DFT results

Task: estimate the harmonic transition-state theory on optB88-vdW//rev-vdW-DF2 result for the reaction AlH(CH3)2* → Al(CH3)2* + H* on Al/Sc-terminated Al3Sc(111) (remark: the same calculation in rev-vdW-DF2 missed its lab check on barriers).
Answer: log10(k_1/s⁻¹), forward step, T = 200 °C 12.8, log10(k_1/s⁻¹), forward step, T = 300 °C 12.8, log10(k_1/s⁻¹), forward step, T = 400 °C 12.8, log10 of the reverse reaction rate per site in s⁻¹ at unit coverages and 300 °C 10.4 and log10 of the reaction probability per gas-surface collision at 300 °C 0.0

Task: estimate the harmonic transition-state theory on r²SCAN+rVV10//rev-vdW-DF2 result for the elementary step HCOOH* → HCOO* + H* over Ru(0001) in the presence of 1.3 adsorbed PhEt molecules per nm² (1.59 nm² cell, PhEt: ethylbenzene) (remark: the same calculation in rev-vdW-DF2 missed its lab check on clean surfaces' barriers).
Answer: log10(k_1/s⁻¹), forward step, T = 200 °C 12.2, log10(k_1/s⁻¹), forward step, T = 300 °C 12.4, log10(k_1/s⁻¹), forward step, T = 400 °C 12.5 and log10 of the reverse reaction rate per site in s⁻¹ at unit coverages and 300 °C 0.1

Q: What does harmonic transition-state theory on optB88-vdW//rev-vdW-DF2 give for the reaction MoO(acac)* → Mo(acac)* + O* on Mo(111) (acac: acetylacetonate) (remark: the same calculation in rev-vdW-DF2 missed its lab check on barriers)?
A: The log10(k_1/s⁻¹), forward step, T = 200 °C is 4.3, the log10(k_1/s⁻¹), forward step, T = 300 °C is 5.8, the log10(k_1/s⁻¹), forward step, T = 400 °C is 6.9 and the log10 of the reverse reaction rate per site in s⁻¹ at unit coverages and 300 °C is 8.2.

Q: What does harmonic transition-state theory on rev-vdW-DF2 give for the reaction cyclo[CCH(O)CH2CH2CCHCH2CH]* → cyclo[CCH(O)CH2CH2CCHCHCH]* + H* on Rh(211) (remark: this method missed its lab check on barriers)?
A: The log10(k_1/s⁻¹), forward step, T = 200 °C is 8.8, the log10(k_1/s⁻¹), forward step, T = 300 °C is 9.6, the log10(k_1/s⁻¹), forward step, T = 400 °C is 10.1 and the log10 of the reverse reaction rate per site in s⁻¹ at unit coverages and 300 °C is 2.5.

Q: What does harmonic transition-state theory on rev-vdW-DF2 give for the surface dissociation step NH2* + * → NH* + H* on Al/Co-terminated CoAl(110) (remark: this method missed its lab check on barriers)?
A: The log10(k_1/s⁻¹), forward step, T = 200 °C is 9.3, the log10(k_1/s⁻¹), forward step, T = 300 °C is 10.0, the log10(k_1/s⁻¹), forward step, T = 400 °C is 10.5 and the log10 of the reverse reaction rate per site in s⁻¹ at unit coverages and 300 °C is 3.3.

Task: estimate the harmonic transition-state theory on optB88-vdW//rev-vdW-DF2 result for the reaction Al(CH3CH(CH2)CH3)(iPr-amd)* → Al(CH3CH(CH2)CH3)* + iPr-amd* on Al/Ni-terminated NiAl(110) (iPr-amd: N,N'-diisopropylacetamidinate) (remark: the same calculation in rev-vdW-DF2 missed its lab check on barriers; the saddle has no imaginary mode on a rigid slab; DFT didn't follow the whole path).
Answer: log10(k_1/s⁻¹), forward step, T = 200 °C 3.5, log10(k_1/s⁻¹), forward step, T = 300 °C 5.2, log10(k_1/s⁻¹), forward step, T = 400 °C 6.4 and log10 of the reverse reaction rate per site in s⁻¹ at unit coverages and 300 °C 8.9

Task: estimate the harmonic transition-state theory on rev-vdW-DF2 result for CH2C dissociation into CH2 and atomic C on the Al-terminated (001) surface of θ-CuAl2 (remark: this method missed its lab check on barriers).
Answer: log10(k_1/s⁻¹), forward step, T = 200 °C -4.7, log10(k_1/s⁻¹), forward step, T = 300 °C -1.6, log10(k_1/s⁻¹), forward step, T = 400 °C 0.6 and log10 of the reverse reaction rate per site in s⁻¹ at unit coverages and 300 °C -2.9

Q: What does harmonic transition-state theory on r²SCAN+rVV10//rev-vdW-DF2 give for CH3C(CH2)N* → CH3CN* + CH2* on Cu(111) (remark: the same calculation in rev-vdW-DF2 missed its lab check on barriers)?
A: The log10(k_1/s⁻¹), forward step, T = 200 °C is 0.0, the log10(k_1/s⁻¹), forward step, T = 300 °C is 2.4, the log10(k_1/s⁻¹), forward step, T = 400 °C is 4.2 and the log10 of the reverse reaction rate per site in s⁻¹ at unit coverages and 300 °C is 8.9.

Q: What does harmonic transition-state theory on RPBE//rev-vdW-DF2 give for the surface reaction SiCH3(ads) + H(ads) → CH4(ads) + Si(ads) on Si-terminated IrSi(011) (lattice parameters b < a < c)?
A: The base-10 logarithm of the per-site forward rate constant in s⁻¹ at 200 °C and unit coverages is -7.7, the base-10 logarithm of the per-site forward rate constant in s⁻¹ at 300 °C and unit coverages is -4.2, the base-10 logarithm of the per-site forward rate constant in s⁻¹ at 400 °C and unit coverages is -1.7 and the log10 of the reverse reaction rate per site in s⁻¹ at unit coverages and 300 °C is -4.1.

Q: What does harmonic transition-state theory on rev-vdW-DF2 give for Ir(CH2CHCH2)(CO)3* + O* → Ir(CO)3* + CH2CH(CH2)O* on Ir(111) (remark: this method missed its lab check on barriers; a bond is so stretched that an adsorbate may be little more than its pieces; a ligand is bound by another atom than usual; the saddle is only one stage's, and another may be higher; the barrier may be far too high, as the path may not begin at the reactant's lowest pose; DFT didn't follow the whole path)?
A: The base-10 logarithm of the per-site forward rate constant in s⁻¹ at 200 °C and unit coverages is -13.6, the base-10 logarithm of the per-site forward rate constant in s⁻¹ at 300 °C and unit coverages is -9.0 and the base-10 logarithm of the per-site forward rate constant in s⁻¹ at 400 °C and unit coverages is -5.7.

Q: What does harmonic transition-state theory on r²SCAN+rVV10//rev-vdW-DF2 give for the surface reaction Al(CH3)I2* → Al(CH3)I* + I* on the Al-terminated γ-TiAl(110) surface (remark: the same calculation in rev-vdW-DF2 missed its lab check on barriers; the slab's lower magnetic state isn't used)?
A: The log10(k_1/s⁻¹), forward step, T = 200 °C is 12.0, the log10(k_1/s⁻¹), forward step, T = 300 °C is 12.0, the log10(k_1/s⁻¹), forward step, T = 400 °C is 12.0, the log10 of the reverse reaction rate per site in s⁻¹ at unit coverages and 300 °C is 11.9 and the log10 of the reaction probability per gas-surface collision at 300 °C is 0.0.

Task: estimate the harmonic transition-state theory on rev-vdW-DF2 result for the surface dissociation step HCN* + * → CN* + H* on Co/Si-terminated CoSi2(110) (remark: this method missed its lab check on barriers).
Answer: log10(k_1/s⁻¹), forward step, T = 200 °C 4.9, log10(k_1/s⁻¹), forward step, T = 300 °C 6.4, log10(k_1/s⁻¹), forward step, T = 400 °C 7.4, log10 of the reverse reaction rate per site in s⁻¹ at unit coverages and 300 °C 8.3 and log10 of the reaction probability per gas-surface collision at 300 °C 0.0

Q: What does harmonic transition-state theory on optB88-vdW//rev-vdW-DF2 give for the reaction MoH2Cp2* → MoHCp2* + H* on Si-terminated tetragonal MoSi2(112) precovered with 15.7 Si per nm² (1.65 nm² cell) (remark: the same calculation in rev-vdW-DF2 missed its lab check on clean surfaces' barriers; the surface itself rearranges; the layer rearranges into a lower form than its reference; an adsorbed state may be short-lived; the barrier may be far too high, as the path may not begin at the reactant's lowest pose; the search may have missed a lower arrangement of the layer; the layer is metastable; may be too fast, as any rise to the separated fragments isn't counted)?
A: The log10(k_1/s⁻¹), forward step, T = 200 °C is -4.6, the log10(k_1/s⁻¹), forward step, T = 300 °C is -1.6 and the log10(k_1/s⁻¹), forward step, T = 400 °C is 0.6.

Task: estimate the harmonic transition-state theory on r²SCAN+rVV10//rev-vdW-DF2 result for BN* + * → B* + N* on Si-terminated tetragonal WSi2(112), with * a surface site (remark: the same calculation in rev-vdW-DF2 missed its lab check on barriers; the surface itself rearranges).
Answer: log10(k_1/s⁻¹), forward step, T = 200 °C -3.9, log10(k_1/s⁻¹), forward step, T = 300 °C -1.0 and log10(k_1/s⁻¹), forward step, T = 400 °C 1.1

Q: What does harmonic transition-state theory on RPBE//rev-vdW-DF2 give for CH2CH* → CH2* + CH* on the Si-terminated C49-TiSi2(021) surface (a < c < b) (remark: the barrier may be too low, as DFT didn't follow the whole path)?
A: The log10(k_1/s⁻¹), forward step, T = 200 °C is 3.1, the log10(k_1/s⁻¹), forward step, T = 300 °C is 4.8, the log10(k_1/s⁻¹), forward step, T = 400 °C is 6.0 and the log10 of the reverse reaction rate per site in s⁻¹ at unit coverages and 300 °C is 2.1.

Task: estimate the harmonic transition-state theory on RPBE//rev-vdW-DF2 result for the reaction MoO(HCl)(NH)Cl* → MoO(NH)Cl* + HCl* on Mo/N-terminated β-Mo2N(001).
Answer: log10(k_1/s⁻¹), forward step, T = 200 °C 12.8, log10(k_1/s⁻¹), forward step, T = 300 °C 12.9, log10(k_1/s⁻¹), forward step, T = 400 °C 12.9 and log10 of the reverse reaction rate per site in s⁻¹ at unit coverages and 300 °C 10.8